Simulation summary

## am-InGaZnO<sub>4</sub>, In atom (bonded to 6 O at 2.10 to 2.27 Å), no defects, quench #8
HSE06 on r2SCAN geometries results
remark: such values missed their lab check, which had only other elements; a learned potential made the glass; the sign means little, as η is near 1
¹¹⁵In NQCC (C_Q): -156 MHz